Calculated properties

Zr migration by the interstitial mechanism in rutile SnO2 [P42/mnm] (path: the lowest for long-range travel along one line, charge +4) was studied in HSE (remark: not checked against measurements), where its diffusion barrier equals 1.25 eV, its migration volume ΔV_m = ∂E_m/∂P equals 1.9 Å3, its dE_m/dε for in-plane biaxial strain, (001) plane (ε > 0 in tension) equals -145 meV/% and its dE_m/dε (uniaxial stress ∥ [100], tensile ε > 0) equals -30 meV/%.